Computed values

CaYZn2Ga2 (P-3m1) by SevenNet-l3i5 (machine-learned potential) => E_f -0.52 eV/atom